{"formula": "NaGaCl4", "sg": "P212121, No. 19", "xc": "N12-SX", "calculated largest energy gap near the Fermi level [eV]": 6.007, "calculated HOMO-LUMO gap [eV]": 6.007}
{"formula": "In2Al2P3As", "sg": "Fmm2, No. 42", "case": "Sn-for-As substitution, 1 out of 4", "xc": "PBEsol", "calculated largest energy gap near the Fermi level [eV]": 0.640, "calculated HOMO-LUMO gap [eV]": 0.000}